{"formula": "argutite (GeO₂)", "case": "Ga_Ge, μ_tot(q = 0) = 1 μB, μ_tot(q = -1) = 0 μB", "xc": "HISS", "remark": "such values missed their lab check", "effective vibrational quantum ħΩ at charge 0 along the generalized coordinate Q between charge states 0 and -1 [meV]": 39, "E_rel (q = -1, from the q = 0 geometry) [eV]": 1.57, "S (q = -1, from the q = 0 geometry)": 32, "effective vibrational quantum ħΩ at charge -1 along the generalized coordinate Q between charge states 0 and -1 [meV]": 43, "luminescence band width at 0 K for capture of an electron by the defect with charge 0 [eV]": 0.66}
{"formula": "InGaZnO₄", "sg": "No. 10", "case": "(Fᵢ + Mg_Zn) complex, cation-ordered structure, total magnetic moment 2 μB for q = +1 and 1 μB for q = 0, metastable configuration at q = 0", "xc": "hybrid DFT (HSE06)", "remark": "the same atoms are lower as another defect; the spin is unsure; such values missed their lab check", "effective vibrational quantum ħΩ at charge +1 along the generalized coordinate Q between charge states +1 and 0 [meV]": 24, "E_rel (q = 0, from the q = +1 geometry) [eV]": 1.44, "S (q = 0, from the q = +1 geometry)": 44, "effective vibrational quantum ħΩ at charge 0 along the generalized coordinate Q between charge states +1 and 0 [meV]": 29}
{"formula": "monoclinic ZrO₂", "sg": "No. 14", "case": "Ga_Zr, μ_tot(q = +2) = 3 μB, μ_tot(q = +1) = 2 μB", "xc": "DD-r²SCAN", "remark": "the same atoms are lower as another defect; such values missed their lab check", "effective vibrational quantum ħΩ at charge +2 along the generalized coordinate Q between charge states +2 and +1 [meV]": 35, "E_rel (q = +1, from the q = +2 geometry) [eV]": 1.26, "S (q = +1, from the q = +2 geometry)": 30, "effective vibrational quantum ħΩ at charge +1 along the generalized coordinate Q between charge states +2 and +1 [meV]": 38, "luminescence band width at 0 K for capture of an electron by the defect with charge +2 [eV]": 0.57}
{"formula": "zincblende SiGe", "case": "(V_Ge + P_Ge) complex, ordered alloy, total magnetic moment 1 μB for q = 0 and 0 μB for q = -1", "xc": "DD-r²SCAN", "remark": "the same atoms are lower as another defect; it has rearranged away from the named sites; a lower electronic state was found; one vibration describes it poorly; such values missed their lab check", "effective vibrational quantum ħΩ at charge 0 along the generalized coordinate Q between charge states 0 and -1 [meV]": 12, "S (q = -1, from the q = 0 geometry)": 18, "effective vibrational quantum ħΩ at charge -1 along the generalized coordinate Q between charge states 0 and -1 [meV]": 12, "luminescence band width at 0 K for capture of an electron by the defect with charge 0 [eV]": 0.04}